Calculated properties

## Ra$_{2}$PCl [#166]
r²SCAN+rVV10 shifted to the HSE06 gap results
zero-frequency electronic refractive index: 2.30
high-frequency relative permittivity: 5.28
refractive index at 589 nm: 2.65
double refraction at long wavelengths: 0.016
double refraction for 589 nm light: 0.099
energy at which direct absorption first reaches 1 per micrometre: 1.90 eV

## C$_{6}$H$_{10}$Cl$_{2}$Cu$_{2}$N$_{2}$O$_{2}$ [#15]
r²SCAN+rVV10 shifted to the HSE06 gap results
refractive index at 31° from [001] at a wavelength of 589 nm: 1.64
refractive index n along [010] at λ = 589 nm: 1.78
589 nm refractive index along an indicatrix axis inclined at 40° to a: 1.81

## Pt$_{2}$RhBa$_{6}$ [#58]
r²SCAN results
N(E$_{F}$): 0.60 per eV per atom

## CrLi$_{4}$GeO$_{6}$ [#5]
r²SCAN+U results
shortest Cr–O bond length: 1.85 angstrom
shortest Ge–O bond length: 1.88 angstrom
shortest Li–O bond length: 2.01 angstrom

## HfVNi2Cu2Al2 [P-4m2]
r²SCAN results
N(E$_{F}$): 0.29 per eV per atom

## PuCrPbO$_{6}$ [#163]
r²SCAN shifted to the HSE06 gap results
calculated offset of the absorption onset above the band gap: 0.05 eV
energy at which direct absorption first reaches 10 per micrometre: 1.85 eV
direct absorption coefficient at 589 nm: 35 per μm
ideal PCE at 0.5 μm absorber thickness (direct transitions only): 26.6 %

## AlIrMnCr [#216]
r²SCAN results
intensity reflection coefficient at 450 nm: 38 %
intensity reflection coefficient at 550 nm: 51 %
intensity reflection coefficient at 633 nm: 53 %
intensity reflection coefficient at 650 nm: 53 %

## Sc6RuSn2 [P-62m]
r²SCAN results
intensity reflection coefficient at 450 nm: 45 %
intensity reflection coefficient at 550 nm: 45 %
intensity reflection coefficient at 633 nm: 44 %
intensity reflection coefficient at 650 nm: 43 %

## OsZrSi [#62]
r²SCAN results
mean Zr Bader volume: 13.1 Å³
mean Os Bader volume: 22.0 Å³
mean Si Bader volume: 13.5 Å³

## C$_{9}$H$_{14}$N$_{4}$O [#2]
HSE results
calculated minimum direct band gap: 5.06 eV
calculated energy gap including spin-orbit interaction: 5.04 eV

## SrInGa3 [Cmcm]
r²SCAN results
electric field gradient V$_{zz}$ at Sr: 0.46 ×10²¹ V/m²
EFG asymmetry (Sr): 0.62
Sr NQCC (absolute value): 3.36 MHz
highest NQR transition frequency for Sr: 0.541 MHz
electric field gradient V$_{zz}$ at In: -14.9 ×10²¹ V/m²
EFG asymmetry (In): 0.28

## DySmNBrCl$_{2}$ [#12]
r²SCAN+rVV10 results
average electron effective mass: 1.70 m_0

## YCuGa [C2/m]
r²SCAN results
formation enthalpy: -0.56 eV per atom

## PbIr$_{2}$Y$_{5}$ [#140]
r²SCAN results
bulk modulus of elasticity: 63.5 GPa

## Cs3OsH7 [Fmm2]
r²SCAN results
average partial charge on cesium by Bader partitioning: 0.79 e
average partial charge on osmium by Bader partitioning: 0.49 e
average partial charge on hydrogen by Bader partitioning: -0.41 e

## SnCu$_{2}$Y$_{2}$ [#65]
r²SCAN results
plasma frequency ω$_{p}$: 4.17 eV
root-mean-square Fermi velocity: 4.38 ×10⁵ m/s
ρλ: 14.2 ×10⁻¹⁶ Ω m²
lowest plasma frequency ω$_{p}$: 3.16 eV
largest intraband plasma frequency: 5.66 eV
ρλ product along the best axis: 9.00 ×10⁻¹⁶ Ω m²